Computed values

* Sn4/Ir(111), lowest form found, unreacted with the surface: PBEsol (remark: the same calculation in r2SCAN+rVV10 missed its lab check; the program warned about an electronic state) average binding energy per atom of the supported cluster, free-atom reference (positive = bound) 5.01 eV
* TS of the oxidative addition Pt(CH2CHCH2)2(g) + CH3CH2I(g) → Pt(CH2CHCH2)2(C2H5)I(g), singlet path: ωB97X-D3(BJ) bond-breaking C···I distance 2.42 Å, Mayer bond order of the breaking C–I bond 0.68, bond-forming Pt···C distance 2.35 Å, Mayer bond index for the forming Pt-C bond 0.36, bond-forming Pt···I distance 2.61 Å, Mayer bond index for the forming Pt-I bond 0.51
* o-hafnium oxide [Pca2_1, No. 29], complex of F substituting for O and Ti substituting for Hf, charge +2, spin 1/2, on the O site with 3 Hf at a mean 2.10 Å, about C1 symmetry, nucleus: Ti with 6 O at 1.88 to 2.10 Å and 1 F at 2.47 Å, part of the defect, 2.1 Å from the atom with the most spin: HSE06 (remark: transition-metal guests' couplings missed their lab check; much of the isotropic part may be the PAW potential's error; the electron may be partly the host's own; the orbital term is left out, and may be large) ⁴⁷Ti principal hyperfine coupling constant (smallest in magnitude) 4.11 MHz, intermediate-magnitude principal value of the ⁴⁷Ti hyperfine tensor 4.47 MHz, principal titanium-47 hyperfine parameter of greatest magnitude 5.00 MHz, core-polarization (CP) term of the ⁴⁷Ti contact hyperfine interaction -2.12 MHz
* wurtzite GaN [P63mc], Ge on Ga's site next to Mn on Ga's site, charge 0, spin 5/2, about C1 symmetry, nucleus: Ga with 4 N at 1.91 to 1.96 Å, 3.18 Å from the atom with the most spin, the higher in isotropic coupling's size of 2 such: PBEsol on HSE06 geometries (remark: the isotropic part lacks core polarization) isotropic hf interaction constant a of ⁶⁹Ga 11.9 MHz, b(⁶⁹Ga) (axial hf term, A∥ = a + 2b) 0.69 MHz
* α-cristobalite SiO2(101) surface with 4.9 single silanol groups/nm², reaction O-SiHCl2* + H2 → O-SiH2Cl* + HCl (co-reactant's ligand exchange; following O-H* + SiHCl3 → O-SiHCl2* + HCl; the grafted Si is bonded to one O of the surface), 1.63 nm² cell: HSE06-D3(BJ)//r²SCAN+rVV10 with a ωB97M-V cluster correction (remark: r2SCAN+rVV10 missed its lab check on barriers) forward barrier from the adsorbed state 2.19 eV, relative energy of the TS (separated reactants = 0) 2.12 eV, reverse barrier height measured from the adsorbed product state 1.31 eV
* Ni2Si [Pnma], randomly placed Cl atoms on Si sites, 6.2 per 100 lattice sites, or 19% of the Si sites, atoms at rest, averaged over directions: r²SCAN + Kubo-Greenwood on PBEsol geometries (remark: many defects may have changed form on relaxing) electrical resistivity in the T → 0 limit 134 micro-ohm cm, ρ_res/c (c = defect concentration) 21 μΩ cm per % of sites
* amorphous In-Ga-Zn oxide (In:Ga:Zn = 1:1:4), O atom (bonded to 1 Ga and 2 Zn; to 1 Ga and 3 Zn without the defect; 3.89 Å from the defect) at interstitial H (charge +1; as a hydroxyl; nearest metals Zn at 2.4 Å, In at 2.5 Å, Zn at 2.5 Å, In at 2.6 Å and Zn at 2.7 Å): r2SCAN (remark: not checked against measurements; a learned potential made the glass; includes a lasting rearrangement of the glass; without the cell's charged background, about 0.2 eV higher per unit of positive charge; with the core hole its sign may differ) initial-state O 1s binding energy relative to the average for oxygen in the defect-free film -0.15 eV, initial-state contribution to the O 1s binding energy shift, referenced to the same atom with no defect present -0.08 eV
* Mo(110) with O occupying threefold hollows at half-monolayer coverage, (2×1), band of the antisymmetric Mo-O stretch of O bonded to three Mo and Si (the higher in wavenumber of 2 such; one mode per cell) at the reacting site after the step SiMe3(NMe2) → SiMe3* + NMe2*, 1.1 nm² cell: r²SCAN+rVV10 (remark: such values missed their lab check in r2SCAN+rVV10; the product may have lower forms) harmonic vibrational wavenumber ν̃ 443 cm-1, ω_harm (D in place of H) 429 cm-1
* SiH3CH3 on Si-terminated Mo5Si3(110): detailed balance with unit sticking on optB88-vdW//rev-vdW-DF2 (remark: the same calculation in rev-vdW-DF2 missed its lab check on binding energies; some starts fell apart, so it may be short-lived) log10 of the desorption rate constant in s⁻¹ at 200 °C 4.7, log10 of the desorption rate constant in s⁻¹ at 300 °C 6.8, log10 of the desorption rate constant in s⁻¹ at 400 °C 8.2
* amorphous multicomponent oxide with In, Ga and Zn cations in a mole ratio of 5:1:6, O atom (bonded to 2 In and 1 Zn; 3.85 Å from the defect) at an O vacancy holding one H (charge -1; as H on metal; the missing O was bonded to 3 In and 1 Zn; nearest metals Zn at 1.7 Å, In at 1.9 Å, In at 2.7 Å, Zn at 3.1 Å and In at 3.2 Å): r2SCAN (remark: such values missed their lab check; a learned potential made the glass; metals trap two of the electrons, and in HSE06 such forms are almost never as stable as charge +1) C_Q(¹⁷O) 4.53 MHz, quadrupolar asymmetry parameter ηQ 0.13
* V_O with added N near the a-HfO2/a-In2O3 interface, 2.0 Å into the amorphous HfO2 from interface 1: HSE06 (remark: one site in one model; this method missed its lab check) isotropic 14N hyperfine parameter at the most spin-polarized atom in charge state 0 23.6 MHz
* amorphous In2O3, O atom (neighbours In at 2.07 Å (which has 4 O), In at 2.11 Å (5 O), In at 2.14 Å (5 O); 2.1 Å from the defect) at an O vacancy (charge +2; the missing O was bonded to 4 In; nearest metals In at 2.2 Å, In at 2.6 Å, In at 2.7 Å, In at 2.8 Å and In at 3.6 Å), 1 eV broadening, energy scale calibrated to ZnO's measured peak: r²SCAN with a full core hole (remark: such values missed their lab check; a learned potential made the glass; includes a lasting rearrangement of the glass) E_onset (O K-edge, σ = 0.25 Mb) 531.50 eV, center of gravity of the O K-edge absorption from 528 to 548 eV 537.92 eV, location of the 1st of 4 maxima in the O K-edge absorption cross-section 533.2 eV, E_peak (O K-edge XAS, 2nd of 4 peaks) 536.8 eV, position of the 3rd of 4 oxygen K-edge X-ray absorption peaks 538.9 eV, E_peak (O K-edge XAS, peak 4 of 4) 544.4 eV
* surface reaction SiHSi_ads → SiH_ads + Si_ads on single-crystal Rh(100): optB88-vdW//rev-vdW-DF2 (remark: the same calculation in rev-vdW-DF2 missed its lab check; an adsorbate has partly split) activation barrier relative to the adsorbed reactant 0.95 eV
* cobalt disilicide (CoSi2) [Fm-3m, No. 225], F bound to the Co vacancy: RPBE on rescaled r²SCAN geometries (remark: not checked against measurements) log10 of the vacancy concentration per host atom required to trap 50% of the F at 100 °C -15.8, log10 of the vacancy concentration per host atom required to trap 50% of the F at 400 °C -8.8, log10 of the vacancy concentration per host atom required to trap 50% of the F at 800 °C -5.5
* reaction Ni(Me-amd)2(g) + 4 H2O2(g) → Ni(s) + 4 CO2(g) + 4 HCN(g) + 11 H2(g), Me-amd: N,N'-dimethylacetamidinate: optB88-vdW//rev-vdW-DF2 (remark: this method missed its lab check, putting depositions too far uphill) E_elec(products) − E_elec(reactants) -3.92 eV, reaction free energy at 200 °C with each gas at 1 bar -14.90 eV, reaction free energy at 300 °C with each gas at 1 bar -16.68 eV, reaction free energy at 400 °C with each gas at 1 bar -18.47 eV
* bare Co(0001) slab, surface Co atom (bonded to 9 Co, and to Se of the adsorbate; 0.1 Å above the adsorbate-free surface's top heavy atom; one of 3 alike) beside reacted H2Se (split into Se (on Co) and 2 × H (on Co)), coverage 1.19 per nm²: RPBE ΔSCF on r²SCAN+rVV10 geometries (remark: its lab check passed, but had no case like this; its calibration, in a metal, may not carry over; other products may be lower; about the mean of a spin-split line) EB(Co 2p3/2) (EF = 0, calibrated to one experimental line) 778.17 eV
* diamond cubic Si [Fd-3m], C on Si's site next to interstitial Fe, net spin 3 μB at charge +1 and 2 μB at charge 0, in a metastable form at charge 0: HSE06 + one-dimensional multiphonon theory (remark: the pair isn't bound at some charges; from an extrapolated curve; near or past the s-wave limit, so it only shows fast capture; depends on where the coupling is taken; such values missed their lab check badly, and real capture can be far faster) σn (direct multiphonon, 300 K, q = +1) 9e-13 cm², σn (direct multiphonon, 150 K, q = +1) 1.4e-12 cm², σn (direct multiphonon, 450 K, q = +1) 6.5e-13 cm², electron trapping coefficient at 300 K via direct multiphonon emission, trap charge state +1 prior to capture 1.9e-05 cm³/s, Ea of the electron capture cross section around 300 K, defect initially in charge state +1 -0.02 eV
* a-Zr2Al2O7, reaction Al-O + H2 → Al-H + H-O of one molecule with one Al-O bond, at one 1.83 Å bond picked as typical, with the attacked Al bonded to 5 O, and the leaving O to 2 Al and 1 Zr at angles of 105° and 152° to the bond: rev-vdW-DF2 on r²SCAN+rVV10 geometries (remark: not checked against measurements; a learned potential made the glass; the search is unsure in glasses with a metal) energy of the pre-reaction complex relative to the gas-phase molecule and the bare glass 0.64 eV
* amorphous Ga2O3, O atom (bonded to 3 Ga; 2.76 Å from the defect) at an O vacancy (charge +2; the missing O was bonded to 3 Ga; nearest metals Ga at 2.2 Å, Ga at 2.5 Å, Ga at 2.5 Å, Ga at 3.0 Å and Ga at 3.6 Å): LAK on r²SCAN geometries (remark: such values missed their lab check; a learned potential made the glass; the sign means little, as η is near 1) C_Q(¹⁷O) -5.28 MHz
* surface reaction (CH3)3CNH2* → CH3C(CH2)(CH3)NH2* + H* over Ru(0001) at a chd coverage of 1.9 per nm², 1.59 nm² cell, chd: 1,3-cyclohexadiene: rev-vdW-DF2 (remark: this method missed its lab check on clean surfaces' barriers) activation barrier relative to the adsorbed reactant 0.65 eV
* zinc-blende cadmium telluride [F-43m, No. 216], Te self-interstitial, charge +2: r2SCAN (remark: metastable, as the same atoms form a lower defect) atoms-in-molecules (AIM) charge of one tellurium atom 4.0 Å from the defect's center -0.57 e, atoms-in-molecules (AIM) charge of one cadmium atom 4.1 Å from the defect's center 0.59 e, Cd Bader charge (mean of 2 atoms, 4.2 Å from defect centre) 0.60 e, Te Bader charge (mean of 2 atoms, 4.5 Å from defect centre) -0.56 e, atoms-in-molecules (AIM) charge of one cadmium atom 4.5 Å from the defect's center 0.61 e, atoms-in-molecules (AIM) charge of one tellurium atom 4.7 Å from the defect's center -0.57 e
* Pt2Al3 [P-3m1, No. 164], free-standing (01-12) slab, 1.48 nm thick,, 21 atomic layers, 300 K, current along [01-1-1]: RPBE on rescaled r²SCAN geometries (remark: not checked against measurements) width-normalised ballistic conductance for a chemical potential shift of -0.2 eV 6.20 G₀/nm, width-normalised ballistic conductance for a chemical potential shift of -0.1 eV 6.35 G₀/nm, width-normalised ballistic conductance for a chemical potential shift of +0.1 eV 5.19 G₀/nm, width-normalised ballistic conductance for a chemical potential shift of +0.2 eV 4.26 G₀/nm
* reaction cyclo[CCHCHCHCH]* → CHCHCHCHC* on Si-terminated HfSi(210) (axes b < c < a): RPBE//rev-vdW-DF2 (remark: not checked against measurements) reaction energy with each species adsorbed separately 0.52 eV
* aqueous Si(OH)3-H + NH2O⁻ reaction (Si-H bond broken), 3 further explicit waters, etchant at 1 mol/L, associative path: ωB97M-V/C-PCM//B3LYP-D4 (remark: this method missed its lab check; the change with temperature is unreliable) base-10 logarithm of the per-bond Eyring rate in s⁻¹ at 80 °C and an etchant concentration of 1 mol L⁻¹ 2.8